{"formula": "Cd2Sn2Sb3N", "sg": "C2", "xc": "r²SCAN+rVV10", "elongation of the Wulff polyhedron": 1.02, "particle flatness (Wulff model)": 1.031, "Wulff area ratio A_{hkl}/A_total for the dominant form [%]": 26, "area-averaged γ of the equilibrium crystal shape (ECS) [J/m²]": 0.55, "nanoparticle formation energy (size 5 nm) [eV per atom]": 0.201, "Wadell sphericity of the Wulff polyhedron": 0.94}
{"formula": "AcSn₅", "sg": "Immm, no. 71", "xc": "r2SCAN", "mean formation energy of a set of vacancies [eV]": 0.36}
{"formula": "PtGeSb", "sg": "Pbca", "xc": "r2SCAN", "modulus of elasticity in shear [GPa]": 77, "Young's modulus [GPa]": 192}
{"formula": "Sr₈Ga₁₆S₃₁", "sg": "P1, no. 1", "xc": "r2SCAN", "D_calc [g/cm3]": 3.55, "E_compound − E_competing phases [meV atom⁻¹]": 26, "cohesive energy E_c [eV per atom]": 4.10}
{"formula": "fluorite-type AuGa₂", "case": "face: (1 0 0)", "xc": "r²SCAN, with faces that a learned potential relaxed and DFT didn't", "formation energy of a 5 nm nanoparticle from MLIP-relaxed slabs (no DFT relaxation) [eV per atom]": -0.063}
{"formula": "CaFe2O4-type BaLa₂O₄", "xc": "r2SCAN", "r2SCAN electronic dielectric constant": 4.22}
{"formula": "(NSF₃)₁₅(NTeF₃)", "sg": "Cm, no. 8", "xc": "HSE06+D3", "calculated bandgap [eV]": 3.8}
{"formula": "Cu₁₆Al₁₅AsSe₁₆S₁₆", "sg": "C2, no. 5", "case": "(201) face", "xc": "r2SCAN", "surface formation energy [J/m²]": 0.5}
{"formula": "Hf₂NbC₃", "sg": "P3̄m1, no. 164", "xc": "r²SCAN+rVV10", "K_0 [GPa]": 273}
{"formula": "NaTaO2", "sg": "P63/mmc", "case": "ion: Cu, by: interstitial, directions: 1", "xc": "r²SCAN (on a learned potential's structures, which DFT didn't relax again where its forces were small, with any size correction from that potential's own relaxations)", "copper interstitial migration energy along the most favorable pathway [eV]": 0.115}
{"formula": "CeThN₂", "sg": "R3̄m, no. 166", "xc": "r²SCAN+rVV10", "modulus of elasticity in shear [GPa]": 87, "Young's modulus [GPa]": 217}
{"formula": "Cu₂ZrSe₃", "sg": "C2/m, no. 12", "xc": "r2SCAN", "r2SCAN electronic dielectric constant": 10.44}
{"formula": "BaNi₁₂B₆", "sg": "R3̄m, no. 166", "xc": "LDA", "K_0 [GPa]": 199}
{"formula": "ZrTi₂Ge", "sg": "P4₂/n, no. 86", "xc": "r2SCAN", "magnetization M [μB per atom]": 0.0}
{"formula": "LaGeBi", "sg": "Cmcm, no. 63", "xc": "RPBE", "remark": "+0.18 eV on another face", "adsorption energy of atomic hydrogen at the GGA-RPBE level [eV]": -0.36}
{"formula": "wolframite-type NiWO₄", "xc": "r2SCAN", "D_calc [g/cm3]": 8.00, "E_compound − E_competing phases [meV atom⁻¹]": -60}
{"formula": "Hf₆CN₂", "sg": "P3̄1m, no. 162", "xc": "PBEsol", "magnetization M [μB per atom]": 0.0}
{"formula": "Y₂Ti₃O₉", "sg": "Pmc2₁, no. 26", "xc": "r2SCAN", "ΔE_f [eV per atom]": -3.5}
{"formula": "GaNb₃O₉", "sg": "Pmc2₁, no. 26", "xc": "TASK", "calculated bandgap [eV]": 3.6}
{"formula": "Mg2BiN", "sg": "P63/mmc", "case": "(0001) surface", "xc": "RPBE", "adsorption energy of atomic hydrogen at the GGA-RPBE level [eV]": -0.26}
{"formula": "ZnTa2O6", "sg": "Pbcn", "xc": "r2SCAN", "D_calc [g/cm3]": 8.53, "E_compound − E_competing phases [meV atom⁻¹]": -17, "cohesive energy E_c [eV per atom]": 6.62}
{"formula": "SrAgGe₂", "sg": "Cmcm, no. 63", "xc": "r2SCAN", "atomic volume [Å³ per atom]": 23}
{"formula": "CsYZnTe₃", "sg": "Cmcm, no. 63", "xc": "G0W0 from r²SCAN (with r²SCAN's spin-orbit coupling added)", "calculated G₀W₀+SOC gap difference E_g(direct) − E_g(fundamental) [eV]": 0.01}
{"formula": "YWO₄", "sg": "Cmmm, no. 65", "xc": "r²SCAN+U", "calculated minimum direct band gap [eV]": 2.47}
{"formula": "Mg₃(AsO₄)₂", "sg": "Cmce, no. 64", "case": "(111) face", "xc": "r²SCAN+U", "surface formation energy [J/m²]": 1.2}
{"formula": "MgCdSi₂P₄", "sg": "I4̄, no. 82", "xc": "HSE06", "atomic volume [Å³ per atom]": 21}
{"formula": "KZr₂Te₄", "sg": "R3̄m, no. 166", "xc": "r²SCAN+rVV10", "calculated bandgap [eV]": 0.0}
{"formula": "Sr₇PbNb₁₆O₃₂", "sg": "Cm, no. 8", "xc": "r²SCANh", "atomic volume [Å³ per atom]": 13}
{"formula": "Sc₄Co₃Ru", "sg": "P4/mmm, no. 123", "case": "(001) face", "xc": "r2SCAN", "surface formation energy [J/m²]": 1.9}
{"formula": "Mg₂CdTeSe₂", "sg": "Cmc2₁, no. 36", "xc": "r²SCAN+rVV10", "K_0 [GPa]": 47}
{"formula": "TiCo₅", "sg": "Cmmm, no. 65", "case": "(111) face", "xc": "r2SCAN", "surface formation energy [J/m²]": 2.6}
{"formula": "SrBiO3", "sg": "P21/c", "case": "(010) surface", "xc": "band alignment (HSE06, as a correction to r²SCAN)", "remark": "about 0.4 eV less on a face of like energy", "HSE06 VBO for holes coming from GaAs [eV]": -0.11, "limiting energy barrier from GaAs at the lowest-energy facet with the HSE06 hybrid functional [eV]": -0.11}